First-principles data

Task: estimate the LDA result for HfF2I2 (Cmmm) (at 0.5 GPa).
Answer: m_h* (harmonic average over directions) 0.680 m_0

Task: estimate the GGA-PBE result for Ge3Si3N8 (C2) (+1% biaxial strain in the (010) plane) (remark: doubtful).
Answer: m_h* (harmonic average over directions) 1.436 m_0

Task: estimate the GFN1-xTB (tight binding) result for ordered Ge₀.₅Si₂.₅N₄ (I4̄) (remark: doubtful).
Answer: m_h* (harmonic average over directions) 2.351 m_0

Q: What does PBE+U give for FeAgK₂F₆ (Fm3̄m) (-2% [111] uniaxial strain) (remark: not the ground state; doubtful)?
A: The m_h* (harmonic average over directions) is 1.683 m_0.